Formula & Symmetry & Method & Remark & Result \\
\hline
Bi$_{2}$GaIn & P$\bar{4}$m2, #115 & PBEsol & doubtful & density of states within about 0.2 eV of the Fermi level 0.115 states/eV per atom \\
FeMnBa$_{2}$O$_{6}$ & P4/mmm, #123 & r2SCAN+rVV10 & - & density of states within about 0.2 eV of the Fermi level 0.187 states/eV per atom; spin polarisation near the Fermi level 35.15 %; largest spin moment on one atom 3.380 μB \\
PdNiSi & F$\bar{4}$3m, #216 & WC & - & density of states within about 0.2 eV of the Fermi level 0.655 states/eV per atom; mean Fermi velocity 4.738 10⁵ m/s \\
A15 Nb3Si & Pm-3n & PW91 & - & density of states within about 0.2 eV of the Fermi level 1.263 states/eV per atom \\